Relaxed structures from a DFT study of one impact of a neutral 50 eV Ar atom on α-quartz SiO2(0001) with 9.7 geminal silanols per nm², after 9.7 exchanges per nm² of OH for Cl; incident along the normal, aimed at a point 0.1 Å from the highest Si atom, on a line that passes 1.31 Å from Cl 1.5 Å above the top and 0.10 Å from Si at the top

They can include metastable forms, forms that only their symmetry keeps from distorting, and reference structures, such as a clean host or a free molecule. Many lattices were held, and may come from another functional. Learned potentials proposed many of the starting structures, and made any amorphous part.

A slab after an impact (12 Cl, 14 H, 70 O and 35 Si atoms), relaxed in r2SCAN with the first 49 atoms held:
131
Lattice="6.4392 11.153 0 -12.8783 0 0 0 0 24.8" pbc="T T F"
O -7.98 0.035 2
H 0.004 0.703 2.009
O 0.299 1.628 2
H -4.596 2.296 2.009
O -4.301 3.221 2
H -9.195 3.89 2.009
O -8.9 4.815 2
H -0.916 5.483 2.009
O -0.621 6.408 2
H -5.515 7.076 2.009
O -5.221 8.001 2
H 2.764 8.669 2.009
O 3.058 9.595 2
H -1.836 10.263 2.009
H -6.244 0.006 2.192
H -10.844 1.599 2.192
H -2.565 3.192 2.192
H -7.164 4.786 2.192
H 1.115 6.379 2.192
H -3.485 7.972 2.192
H 4.794 9.565 2.192
O -5.337 0.274 2.441
O -9.937 1.867 2.441
O -1.658 3.46 2.441
O -6.257 5.053 2.441
O 2.022 6.647 2.441
O -2.578 8.24 2.441
O -7.177 9.833 2.441
Si -8.772 0.968 3.098
Si -0.493 2.562 3.098
Si -5.092 4.155 3.098
Si 3.187 5.748 3.098
Si -1.413 7.341 3.098
Si -6.012 8.935 3.098
Si 2.267 10.528 3.098
O -3.202 0.513 3.697
O -7.801 2.107 3.697
O 0.478 3.7 3.697
O -4.122 5.293 3.697
O -8.721 6.887 3.697
O -0.442 8.48 3.697
O -5.042 10.073 3.697
O -0.869 1.538 4.291
O -5.468 3.131 4.291
O -10.068 4.724 4.291
O -1.789 6.317 4.291
O -6.388 7.911 4.291
O 1.891 9.504 4.291
O -2.709 11.097 4.291
Si -2.17 0.804 4.918
Si -6.72 2.301 4.868
Si 1.521 3.945 4.89
Si -3.098 5.607 4.914
Si -7.697 7.16 4.943
Si 0.631 8.725 4.887
Si -3.997 10.322 4.909
O -6.215 0.9 5.446
O 1.216 7.318 5.404
O -2.5 4.267 5.522
O -10.88 2.575 5.596
O -3.549 8.959 5.648
O -7.379 5.724 5.744
O 4.719 10.636 5.718
O -2.876 1.819 5.938
O -7.478 3.121 6.043
O 0.75 4.844 5.983
O -11.188 0.024 6.055
O -3.861 6.453 6.092
O 4.545 8.114 6.065
O 0.026 9.561 6.128
Si 0.854 6.33 6.609
Si -2.629 3.197 6.713
Si 0.099 11.065 6.727
Si -11.115 1.464 6.756
Si -7.724 4.518 6.781
Si -3.828 7.9 6.844
Si 4.497 9.527 6.883
O -0.512 6.761 7.312
O -7.755 0.139 7.47
O -4.039 3.56 7.459
O -9.155 4.354 7.535
O 0.421 1.675 7.62
O -5.151 0.32 7.724
O -1.353 3.509 7.655
O 2.028 6.329 7.723
O -5.163 8.171 7.73
O 3.103 9.563 7.673
O -9.907 1.536 7.816
O -2.654 7.983 7.939
O -7.227 9.625 8.017
O -6.572 4.233 8.11
Si -0.063 2.965 8.463
Si 2.481 4.963 8.453
Cl -7.885 6.722 8.457
Si -8.673 0.844 8.557
O 1.219 3.975 8.569
Si -1.43 7.153 8.568
Cl -2.617 1.023 8.666
Si -4.912 4.024 8.664
Si 2.274 10.556 8.702
Si -5.98 9.055 8.841
O 1.049 9.429 9.061
O -1.876 5.738 9.227
O -7.955 2.071 9.362
O -5.16 10.329 9.422
O -4.399 5.314 9.476
Si -7.027 3.309 9.582
O -2.677 10.906 9.661
O -5.465 2.939 9.754
O -0.849 7.979 9.801
O -0.465 2.642 9.985
O 3.009 5.305 9.962
O -6.335 8.222 10.22
Si -2.977 5.324 10.316
Si -8.378 5.865 10.29
Si 0.376 8.852 10.39
Si -4.065 10.841 10.489
O -7.543 4.465 10.56
O -2.664 3.827 10.841
Cl 2.65 10.682 10.8
Cl -10.846 1.558 11.196
Si -1.267 3.108 11.292
Si -7.193 7.565 11.436
Cl 1.514 7.562 11.492
Cl -0.45 10.153 11.72
Cl -2.985 6.595 11.854
Cl -3.985 9.661 12.114
Cl -0.116 4.451 12.292
Cl -1.65 1.569 12.517
Cl 4.769 8.962 12.552
Cl -6.066 6.473 12.728
